ordered Cs2Mg0.5Cd0.5Ge in #12 / DFT-r2SCAN / polycrystalline transverse sound velocity: 1.163 km/s / Debye temperature derived from elastic moduli: 111.3 K
Sr3Fe2O4Br2 in I4/mmm / DFT-r2SCAN / polycrystalline transverse sound velocity: 2.487 km/s / Debye temperature derived from elastic moduli: 314.1 K
Cs2MgSi in Cmcm / DFT-r2SCAN / polycrystalline transverse sound velocity: 1.330 km/s / Debye temperature derived from elastic moduli: 127.0 K
LaY3Zn3Ga in #166, R-3m order with 50% unlike pairs / SevenNet-0 (machine-learned potential) / polycrystalline transverse sound velocity: 1.751 km/s / Debye temperature derived from elastic moduli: 203.7 K